Simulation summary

## HfTiSe4 (Pc)
PET-MAD-S 1.6 (machine-learned potential) results
bulk modulus B0: 86 GPa